First-principles data

The point defect Li_Mg in BaMgAl3 [I-4m2, No. 119] (1/9 substitution) was studied in PET-OMat-S (machine-learned potential), where its energy of substitution equals 0.05 eV. The point defect Co_Fe in Fe4Pd5 [I4/mmm, No. 139] (1/12 substitution) was studied in MACE-MPA-0 (machine-learned potential) (remark: doubtful: the result may have an error that comes from the set-up or the analysis), where its energy of substitution equals 0.13 eV. Within r2SCAN+rVV10, Br substituting for Cl (3-fold site) in NaAgCl6 [P-1] (1 in 24) (remark: doubtful: it includes the strain energy of another functional's geometry) is found to have an energy of substitution of 0.18 eV. Within DFT (PBEsol), the point defect Cd_Mg (next to 4 Mg and 12 Ni) in Mg3YNi8 [R3m, No. 160] (1/12 substitution) is found to have an energy of substitution of 0.53 eV.